| formula | symmetry | case | method | remark | result |
|---|---|---|---|---|---|
| cubic scandium trialuminide | No. 221 | L12 structure, under a constant hydrostatic pressure of 8 GPa, in tension along [111], other stresses relaxed, stress and strain counted from the hydrostatic state | r²SCAN | - | separation of the neighboring aluminum atoms pulled apart most under tensile loading to 0% strain 2.817 angstrom; separation of the neighboring aluminum atoms pulled apart most under tensile loading to 1% strain 2.835 angstrom; separation of the neighboring aluminum atoms pulled apart most under tensile loading to 2.5% strain 2.861 angstrom; separation of the neighboring aluminum atoms pulled apart most under tensile loading to 5% strain 2.906 angstrom; separation of the neighboring aluminum atoms pulled apart most under tensile loading to 7.5% strain 2.951 angstrom; separation of the neighboring aluminum atoms pulled apart most under tensile loading to 10% strain 2.997 angstrom |
| one Pd adatom on bare α-quartz SiO2(0001) with a siloxane-closed (Si–O–Si) termination | - | - | rev-vdW-DF2 | the same calculation in r2SCAN+rVV10 missed its lab check on barriers | hopping barrier along the easiest diffusion direction 0.065 eV |
| β-Si3N4(0001) with 6.0 NH2/nm² and 6.0 NH/nm² | - | band of the scissor of NH2 bonded to Hf (mixed with the scissor of NH2 bonded to Si; one mode per cell) at the reacting site before the step N-Hf(NH2)(NMe2)2* + NH3 → N-Hf(NH2)2(NMe2)* + HNMe2 (earlier: Hf(NMe2)4 binds at N-H and loses NMe2 as HNMe2, then NH3 replaces the grafted group's NMe2 with NH2, releasing HNMe2), 1.5 nm² cell | r2SCAN+rVV10 | such values missed their lab check in r2SCAN+rVV10 | harm. freq. 1549 cm-1; harmonic wavenumber ν̃ of the deuterated analogue (D instead of H) 1155 cm-1 |
| amorphous indium-gallium oxide (1:1 In:Ga) | - | O atom (bonded to 3 In; 3.41 Å from the defect) at an O vacancy (charge +2; the missing O was bonded to 3 In and 1 Ga; nearest metals In at 2.1 Å, Ga at 2.2 Å, In at 2.3 Å, In at 2.6 Å and Ga at 3.4 Å) | LAK on r2SCAN geometries | such values missed their lab check; a learned potential made the glass | ¹⁷O C_Q 4.91 MHz |
| monoclinic hafnium(IV) oxide | No. 14 | scandium–nitrogen complex (ScHf–NO), charge +1, spin 1/2, on the O site with 3 Hf at a mean 2.08 Å, about C1 symmetry, nucleus: N with 1 O at 1.39 Å, 1 Sc at 2.13 Å and 1 Hf at 2.22 Å, part of the defect and with the most spin | HSE06 | - | local p-channel spin population (PAW-sphere projection) 0.527 electrons |
| missing oxygen atom near the interface of o-Hf0.5Zr0.5O2(100) on a-Al2O3 | - | 5.1 Å into the amorphous Al2O3 from interface 1, at a site bonded to 3 Al | HSE06 | one site in one model; a metastable level; a nearby site is lower; a lower state of another sort isn't counted; a lower structure may be missing; this method missed its lab check | Et − EV (+2/+1, o-Hf0.5Zr0.5O2) 4.59 eV; E_CBM(orthorhombic Hf0.5Zr0.5O2) − ε(+2/+1) 0.97 eV; +2/+1 trap level above the valence band edge of amorphous Al2O3 4.08 eV; conduction band minimum of amorphous Al2O3 minus the (+2/+1) charge transition level 1.36 eV |
| substrate-free ZrO2 film 6 cation layers thick, cut parallel to the (101) plane of the tetragonal P42/nmc crystal | - | indexed on a 3.6 × 3.6 × 5.2 Å cell, with 2 H2O taken up on each face, doped with 1 Sr for Zr and 1 O vacancy per 45 Å² cell, dopants in the second cation layer | r2SCAN+rVV10 | this method missed its lab check; includes a lasting rearrangement of the host; includes a rearrangement of a face with the dopants in the middle | segregation energy from the film center, negative if favorable -0.726 eV per Sr |
| Y-doped Σ5 (210)[001] symmetric tilt grain boundary of bcc Mo | - | most stable site, one solute atom per 0.89 nm² | r²SCAN | - | nearest Mo neighbour distance from the Y solute 2.79 angstrom; net atomic charge of the Y solute (Bader) 1.42 e; Voronoi atomic volume of segregated Y 19.7 Å³ |
| rhombohedral aluminum(III) oxide | No. 167 | brittle cleavage on a (01-12) plane containing an interstitial hydrogen layer, corundum-type structure, 2.05 H per nm² or 1 per 2 primitive cells of the plane, neutral cell, cut between atomic planes 1.35 Å apart, with O outermost on both sides | PBEsol on rescaled r2SCAN geometries | not checked against measurements; may depend on the slab's thickness | E_seg per H atom (bulk → relaxed cleavage surface, negative values weaken cohesion) -1.96 eV; relaxed (W_sep − W_sep,pure)/W_sep,pure -17.3 %; ideal work of separation to form two relaxed surfaces 3.04 J/m^2 |
| free-standing (101) slab of polar orthorhombic (Pca21) Hf0.5Zr0.5O2 with 8 cation layers | - | polar axis c, Hf and Zr in alternate planes, with 1 × (O replaced by N on the positive face and H⁺ added on the negative face) per 37 Å² cell | one-shot HSE06 on r2SCAN+rVV10 orbitals and geometries | not checked against measurements; sensitive to the arrangement of H; the k-mesh can miss a band edge | electron affinity (positive polarization face) 2.08 eV |
| interstitial O near the interface of amorphous ZrO2 on amorphous SiO2 | - | 0.8 Å into the amorphous ZrO2 from interface 1, bonded to 2 O at charge +2, bonded to 3 Zr at charge -2 | HSE06 | one site in one model; a metastable level; the defect moves or rebonds away from this site; not converged with the cell's size; its depth differs with its charge; this method missed its lab check; includes rebonding | configuration-coordinate difference ΔQ between the 0 and -1 charge states 23.5 amu^½ Å |
| monoclinic zirconium(IV) oxide | - | niobium–gallium complex (NbZr–GaZr), charge 0 | r²SCAN | such values missed their lab check, which had only other elements | initial-state chemical shift of the zirconium 3d binding energy for one atom 3.1 Å from the centre of the defect, referenced to the perfect lattice 0.21 eV; initial-state chemical shift of the zirconium 3d binding energy for one atom 4.4 Å from the centre of the defect, referenced to the perfect lattice -0.13 eV; initial-state chemical shift of the zirconium 3d binding energy for one atom 5.2 Å from the centre of the defect, referenced to the perfect lattice 0.16 eV |